Computed values

When an O atom (bonded to 2 In and 1 Zn; to 3 In and 1 Zn without the defect; 2.92 Å from the defect) at interstitial H (charge -1; as a hydroxyl; nearest metals In at 2.6 Å, Zn at 2.7 Å, In at 2.7 Å, Ga at 3.0 Å and Ga at 3.1 Å) in a-InGaZnO4 at a low density of 4.75 g/cm³ is calculated with HSE06 on r²SCAN geometries (remark: such values missed their lab check; a learned potential made the glass; metals trap two of the electrons, and in HSE06 such forms are almost never as stable as charge +1; the sign means little, as η is near 1), the ¹⁷O quadrupole coupling C_Q (eQV_zz/h) is 5.01 MHz.